1. orthorhombic CdBe<sub>2</sub>Se<sub>3</sub> (Fdd2), cadmium-site vacancy (V<sub>Cd</sub>), in the growth that favours it most: r²SCAN with HSE06 band edges (remark: further charges may be stable) E<sub>form</sub> at the VBM (q = +2) 1.24 eV, E<sub>form</sub> at the VBM (q = 0) 1.84 eV, E<sub>form</sub> at the VBM (q = -1) 2.37 eV, E<sub>form</sub> at the VBM (q = -2) 3.59 eV
2. (100) rutile nickel(II) fluoride surface, outermost layer F, subsurface Ni: r²SCAN+U occupied surface-state level above the bulk VBM 0.40 eV, energy separation of unfilled surface states below the conduction-band bottom 0.17 eV, mean in-plane tensile surface stress 0.9 N/m